First-principles data

1. C2H10N2OTe3W (P21/c): r²SCAN+D3(BJ) volume 14.2 A^3/atom
2. Co1 Fe4 Mn1 Ni2 Pt4 (P4mm): PET-OMat-S (machine-learned potential) volume 13.2 A^3/atom
3. AsCl3 (R-3), at 4 GPa: rev-vdW-DF2 minimum optical phonon frequency ω_min at the Γ point (imaginary modes negative) 77.47 cm-1
4. Ru1 Y1 (P6_3/mmc): r2SCAN formation energy per atom -0.31 eV atom⁻¹
5. N5 Ti2 V3 (P-6m2): SevenNet-l3i5 (machine-learned potential) minimum optical phonon frequency ω_min at the Γ point (imaginary modes negative) 80.60 cm-1
6. Ca3 O7 Ti2 (Cmc2_1), P = 5 GPa: r2SCAN volume 11.6 A^3/atom
7. Cu1 In1 Ni1 (Imma), P = 4.5 GPa: PBEsol+DMFT calculated electronic band gap 0.00 eV
8. ordered In0.5Ga0.5Sb0.5As0.5 (Pmm2): PBEsol volume 28.4 A^3/atom
9. CaSn2Te3 (P-3m1): BEEF-vdW calculated electronic band gap 0.77 eV
10. ordered BaCaZnAs0.5P0.5Bi (Cm): MACE-MPA-0+D3(BJ) (machine-learned potential) volume 28.5 A^3/atom
11. Ca4 N2 Se1 (Cmcm): r2SCAN lattice constant a 3.734 Å, unit cell dimension b 12.25 Å, lattice parameter c 12.15 Å, mass density 3.195 g/cc, average nearest-neighbor distance 2.490 Å
12. As3 Sc2 Y1 (I4/mmm): vdW-DF3-opt1 formation energy per atom -1.48 eV atom⁻¹